PBE-D3 predicts that HF with trifluoroacetic acid, 130 °C, 10000 Pa (remark: the pressure is the additive's, beside 1,000 Pa of HF) has a transition-state energy with the helper on nitride of -0.64 eV, a relative contribution of the additive-assisted pathway to the total nitride etch rate of 1, a TS energy of the additive-assisted pathway on oxide of 0.03 eV and a decimal logarithm of the selectivity in favour of nitride of 7.88.